Relaxed structures from a DFT study of a recoiling F atom in AlF3; α-AlF3 structure, bonded to 2 Al, 176-atom cell at 0 K, 97° from pointing at a bonded neighbour, on a line that passes 0.1 Å from the F atom 2.9 Å ahead

They can include metastable forms, forms that only their symmetry keeps from distorting, and reference structures, such as a clean host or a free molecule. Many lattices were held, and may come from another functional. Learned potentials proposed many of the starting structures, and made any amorphous part.

A supercell after a recoil (44 Al and 132 F atoms), relaxed in r2SCAN:
176
Lattice="-7.2661 9.7886 4.1584 -4.8441 -11.1869 4.1584 2.422 4.1951 12.4751" pbc="T T T"
F -1.003 -1.164 1.098
Al -2.453 -1.446 2.144
F -1.487 -2.48 3.227
F -3.903 -1.744 3.186
F -2.045 -0.007 3.151
F -1.427 2.444 3.187
F -4.428 4.2 3.165
F -3.871 1.763 3.287
Al -4.889 -2.818 4.23
Al -2.443 1.364 4.25
Al -4.889 5.56 4.237
F -5.381 -9.89 5.222
F -5.899 1.011 5.213
F -5.866 4.463 5.246
F -5.842 -7.372 5.259
F -2.945 -5.678 5.286
F -5.874 -3.923 5.277
F -3.473 -3.183 5.277
F -5.301 -1.437 5.297
F -0.502 -1.435 5.28
F -3.43 0.287 5.293
F -1.003 1.044 5.258
F -7.796 2.751 5.253
F -2.824 2.795 5.289
F -3.447 5.245 5.28
F -5.329 6.962 5.263
Al -4.875 -8.544 6.23
Al -2.456 -4.257 6.278
Al -7.307 -4.224 6.303
Al -0.048 -0.051 6.317
Al -4.897 0.012 6.317
Al -7.301 4.143 6.305
Al -4.895 8.357 6.304
Al -2.485 4.17 6.356
F -6.923 5.639 7.218
F -4.323 -7.163 7.264
F -2.069 -2.858 7.325
F -8.753 -1.137 7.338
F -6.338 -0.38 7.345
F -9.273 1.354 7.309
F -4.585 1.437 7.26
F 0.397 1.37 7.328
F -6.335 3.024 7.259
F -1.449 3.099 7.349
F -1.997 5.576 7.345
F -3.879 7.277 7.321
F -6.328 8.085 7.333
F -6.266 -5.289 7.411
F -3.929 -4.575 7.387
F -8.71 -4.542 7.367
F -6.842 -2.851 7.36
F -3.919 -1.08 7.398
F -1.503 -0.348 7.357
F -8.755 3.854 7.352
F -3.905 3.902 7.4
Al -4.807 -5.851 8.228
Al -2.474 -1.468 8.371
Al -7.322 -1.443 8.372
Al -9.727 2.739 8.36
Al -0.036 2.737 8.401
Al -2.484 6.947 8.396
Al -7.288 6.952 8.385
Al -4.911 2.898 8.524
F -3.293 1.981 9.044
F -5.973 4.381 9.099
F -10.72 1.586 9.348
F -3.506 -5.906 9.423
F -3.548 -2.661 9.379
F -8.291 -2.526 9.418
F -5.853 -1.847 9.425
F -1.036 -1.846 9.364
F -10.705 -1.743 9.396
F -7.716 -0.067 9.441
F -8.323 2.411 9.425
F 1.433 2.435 9.394
F -0.484 4.144 9.424
F -8.31 5.86 9.41
F -3.481 5.897 9.404
F -5.872 6.705 9.403
F -5.862 10.061 9.44
F -5.847 -6.566 9.451
F -0.938 1.62 9.473
F -5.881 1.707 9.461
F -2.859 -0.266 9.605
F -4.217 3.67 10.047
Al -2.464 1.332 10.423
Al -4.934 5.357 10.371
Al -7.308 1.356 10.466
Al -0.059 5.543 10.465
Al -4.813 -2.64 10.606
F -6.272 -3.205 11.411
F -2.141 2.82 11.405
F -4.536 6.997 11.374
F -3.898 -7.343 11.503
F -2.051 -5.628 11.489
F -3.936 -3.924 11.451
F -1.509 -3.161 11.472
F -9.256 -1.447 11.503
F -11.16 0.19 11.462
F -6.31 0.26 11.515
F -8.758 1.024 11.489
F 0.953 1.031 11.48
F -3.926 1.093 11.485
F -6.893 2.727 11.535
F -8.785 4.445 11.509
F 0.952 4.439 11.466
F -6.369 5.197 11.468
F -1.479 5.247 11.505
F -6.359 8.691 11.542
F -3.886 9.436 11.483
F -4.342 -1.345 11.593
F -1.493 0.335 11.566
F -3.961 4.809 11.897
Al -2.468 -4.231 12.539
Al -9.732 -0.059 12.543
Al -0.039 -0.046 12.535
Al -7.319 4.146 12.537
Al 2.383 4.106 12.504
Al -4.88 8.293 12.491
Al -4.878 0.064 12.594
Al -2.484 4.17 12.565
F -7.697 -2.792 13.528
F -2.936 -2.811 13.546
F -0.998 3.759 13.508
F -3.432 7.959 13.525
F -3.475 -5.298 13.565
F -5.879 -4.543 13.574
F -5.85 -1.088 13.59
F -1.04 -1.135 13.578
F -8.291 -0.326 13.587
F -3.449 -0.28 13.63
F -0.453 1.32 13.62
F -10.214 1.376 13.55
F -5.375 1.401 13.618
F -3.442 3.032 13.606
F -8.335 3.07 13.58
F -5.903 3.839 13.595
F -7.774 5.521 13.584
F -5.867 7.232 13.576
F -0.996 7.28 13.611
F -5.288 9.703 13.574
F -2.737 5.482 13.774
Al -7.298 -1.424 14.624
Al -2.463 -1.422 14.622
Al -9.74 2.744 14.629
Al -4.887 2.794 14.639
Al -7.305 6.929 14.598
Al -4.877 11.112 14.594
Al -2.447 6.968 14.655
F -1.482 -2.533 15.646
F -8.745 1.662 15.649
F -4.45 4.192 15.636
F -6.919 8.352 15.617
F -4.42 12.521 15.627
F -4.439 -4.244 15.656
F -6.304 -2.509 15.666
F -3.89 -1.76 15.663
F -6.841 -0.025 15.656
F -2.021 -0.038 15.68
F -3.918 1.691 15.695
F -6.327 2.467 15.684
F -6.347 5.859 15.661
F -3.911 6.684 15.671
F -3.881 10.065 15.654
Al -4.875 -2.848 16.704
Al -7.309 1.36 16.699
Al -4.901 5.574 16.693
F -8.275 0.25 17.722
F -7.779 2.748 17.739
F -5.891 4.451 17.716
F -8.312 5.243 17.731
F -5.874 9.386 17.689
F -5.285 -1.448 17.773
F -5.875 1.051 17.752
Al -7.313 4.149 18.763
F -8.75 3.833 19.801
